DFT results

With r2SCAN, we obtain for Zr5CdIn3 (P63/mcm) a ρ_calc of 7.59 g cm⁻³, a formation energy with respect to competing phases of 5 meV atom⁻¹, a cohesive energy (E_coh) of 4.43 eV/atom and a D(EF) of 0.73 per eV per atom.

With r2SCAN, we obtain for Zr₂InN MAX phase a r2SCAN resistivity of a square wire of width 8 nm at 300 K, including any spin-orbit correction of 48.5 μΩ·cm, an electron transport relaxation time τtr at 300 K (Drude model, r2SCAN, incl. any SOC correction) of 11.1 fs, a phonon-limited electrical resistivity at 77 K from the Ziman formula of 4.00 μΩ·cm, a Drude plasma energy at the r2SCAN level, with any correction for the spin-orbit interaction of 3.74 eV, a relative increase in electron-phonon resistivity with temperature at 300 K in r²SCAN (spin-orbit correction included, if any) of 0.395 % per K and a maximum-to-minimum directional resistivity ratio from r2SCAN with any spin-orbit coupling correction of 1.10.

With r2SCAN+rVV10, we obtain for Mg₂In₂S₅ (P-3m1, No. 164) a compression modulus of 43 GPa.

Calculations on Sc₃BO₆ (Cmc2₁, No. 36) with an optimally tuned hybrid (PBE-based) yield a theoretical optimally tuned hybrid-functional separation between the lowest direct gap and the fundamental gap of 0.02 eV, a short-range HFX fraction αSR (tuned) of 29.5 % and a WF spread Ω for the orbital used to tune the hybrid of 1.05 Å².

Calculations on HgGa₄As₄Se (Cm, No. 8) (temperature: 300, grain: 20, mass of: Hg, mass: 69.7) with Boltzmann equation in r2SCAN, with Hg's mass set to 69.7 yield a coherence fraction κC/(κP + κC) at 300 K from r2SCAN BTE calculations with one element's mass modified of 2.55 %, a r2SCAN BTE 4ph share of heat-carrying phonon scattering at T = 300 K with mass substitution on one element of 20.2 %, a mean free path above which phonons carry half of the heat at 300 K (Boltzmann transport equation, r²SCAN, altered mass for one element) of 55.3 nm, a κL along a at 300 K (BTE, r2SCAN, one element's mass modified) of 5.50 W/m-K, a κL along b at 300 K (r2SCAN, phonon BTE, modified mass for one element) of 6.94 W/m-K and a κph ∥ c (300 K, phonon BTE, DFT-r2SCAN, modified mass for one element) of 5.46 W/m-K.

With r2SCANh, we obtain for DyAsO4 (I41/amd) a total (electronic + ionic) dielectric constant of 8.9.

With r2SCAN+U, with HSE06's ε∞, we obtain for Ba₂V₃O₉ (P2₁, No. 4) an ω_max(Γ) with LO–TO splitting of 973 cm-1 and a birefringence in the static limit of 1.173.

With r2SCAN, from the Fermi surface, we obtain for antiperovskite Y₃TlC a ⟨ωp⟩ of 0.59 eV.